First-principles data

## Co (space group #194), suspended (0001)-oriented film, 0.79 nm in thickness,, 4 atomic layers, with 9.6 N atoms/nm² adsorbed in an ordered layer on the top face
RPBE on rescaled PBEsol geometries results
remark: not checked against measurements
E_ads per N atom (vs. ½ N2, negative = exothermic, ZPE excluded): 0.39 eV